| Formula | Space group | Functional | Formation enthalpy [eV per atom] |
|---|---|---|---|
| Cs3LiBS4 | P-1 | r2SCAN meta-GGA | -1.21 |